Computed values

When the reaction Si(SCH3)* + CH3SH(g) → Si(SCH3)2* + H* (on O) at a top Si atom (originally bonded to 4 O) on amorphous SiO2 with 1.4 free OH per nm² (1.45 nm² cell) is calculated with ωB97M-V//r2SCAN+rVV10 (remark: not checked against measurements; a state may be metastable; another Si also takes a fifth neighbour, which the equation doesn't show; one patch of a glass that a learned potential made; the site is in a strained three-membered ring; the surface is metastable, as it has a lower form), the reaction energy of the ligand's uptake is -0.20 eV.